Formula & Case & Theory & Remark & C_Q (e²qQ/h) of ⁷¹Ga [MHz] & Asymmetry parameter η of the electric field gradient tensor \\
\hline
amorphous InGaZnO4 of low density (5.24 g/cm³) & Ga atom (neighbours O at 1.83, 1.84 and 1.87 Å; H at 1.65 Å; nearest metal Zn at 3.10 Å; 1.65 Å from the defect) at an O vacancy holding one H (charge +1; as H on metal; the missing O was bonded to 1 Ga and 2 Zn; nearest metals Ga at 1.9 Å, Zn at 2.1 Å, Zn at 2.2 Å, Zn at 3.0 Å and Ga at 3.0 Å) & r²SCAN & such values missed their lab check; a learned potential made the glass; includes a lasting rearrangement of the glass & -14.4 & 0.46 \\